Computed values

crystal  symmetry  system  functional  result
NaLaTi2O6  P4/mmm  -1% biaxial strain in the (100) plane  r²SCAN  lattice constant c 7.748 Å; density 5.087 g/cm³; mean distance to the nearest neighbour 2.073 Å; shortest distance from La to its first shell of neighbours 2.639 Å; longest distance from La to its first shell of neighbours 2.729 Å; strain normal to the (100) plane 0.664 %
FeCo2Al3  I4/mmm, no. 139  ordering with I4/mmm symmetry, 67% of pairs unlike  r²SCAN  density of states within about 0.4 eV of the Fermi level 0.522 states/eV per atom; shear modulus (Hill average) 143.8 GPa; Young's modulus (Hill average) 347.6 GPa; highest zone-centre vibration of the computed cell 411.2 cm⁻¹; energy relative to the P4/mmm order -10.61 meV/atom; Poisson's ratio (Hill average) 0.208